First-principles data

gaseous TeOF3⁺, triplet, cation of: trifluorooxotellurium
functional: PBE0-D3(BJ)//ωB97X-D3(BJ)
remark: a ground state's spin is unsure
ΔE(triplet → singlet) excluding zero-point energy: 0.05 eV

gaseous TiH2F⁻, triplet, anion of: fluorodihydridotitanium
functional: r²SCAN-D4//ωB97X-D3(BJ)
remark: the singlet is spin-contaminated, so the true gap is probably about twice this
ΔE(triplet → singlet) excluding zero-point energy: 0.16 eV